Computed values

compound, symmetry, system, theory, remark, magnetic moment per atom [μ_B/atom], experiment
NiCoPt2, C2/m, -, LDA, -, 0.77, -
CuNiIr, P3m1, on the lattice of CoNiCu, PBEsol+SOC, -, 0.17, -
Cr2MoCo, Fm-3m, -, r2SCAN, doubtful, 0.83, -
CuAl2-type FeGe2, -, "+2.4% biaxial strain in the (110) plane, other dimensions held", LAK, -, 0.67, -
MnCs2F5, P4/mmm, -, PBEsol+SOC, -, 0.00, -
PtNi, R-3m, +1.5% biaxial strain in the (10-10) plane, rev-vdW-DF2, -, 0.48, "unstrained PtNi (disordered, Fm-3m): saturation moment per atom 0.25 μB (disordered, vibrating sample magnetometer)"
MoMn3Ge2C2, P3m1, -, r2SCAN, -, 0.77, -
Au9V2Nb, P-3m1, -, PBEsol+SOC, doubtful, 0.53, -
CaCdVO4, Cm, -, r2SCAN+D3(BJ), -, 0.14, -
L12 AlFe3, Pm-3m, -, PBEsol, -, 1.69, AlFe3 (Fm-3m): saturation moment per atom 1.3 μB
MnO, Cmc21, "-3% biaxial strain in the (001) plane, other dimensions held", PBEsol, doubtful: it relaxed to a cell whose proportions differ from the given one's by over 8%, 0.00, -
Co2B, I4/mcm, -0.8% biaxial strain in the (001) plane, LDA, -, 0.57, unstrained Co2B (I4/mcm): saturation moment per atom 0.507 μB (printed per 3d atom)
Ru2VZr, P4/mmm, -, AM05, -, 0.16, -
Fe5Ni, P4/mmm, -, WC, not the ground state, 2.13, -
Sn4CoMnCr6, I4mm, -, LDA, -, 0.00, -
Zn2BeMnO4, I-42m, -0.8% uniaxial strain along [110], r2SCAN+rVV10, -, 0.62, -
PtMn2Ge, P4/mmm, -, r2SCAN, -, 1.97, -
Co4GeSi, P4/mmm, -, PBEsol, -, 0.19, -
VTiZrS6, P3m1, -, PBEsol+SOC, -, 0.11, -
Ag4NiCo, P4/mmm, on the lattice of CoNiCu4, BLYP, -, 0.20, -
AuFeF6, R-3, -1.6% biaxial strain in the (10-10) plane, BLYP, -, 0.38, -
Ti6CN5, R32, -, PBEsol, -, 0.14, -
SnGdC, P4/nmm, on the lattice of GdSnO, HSE06, -, 2.33, -
Co3Ir5, P4/mmm, -, HISS, doubtful: the cell isn't fully relaxed, 0.93, -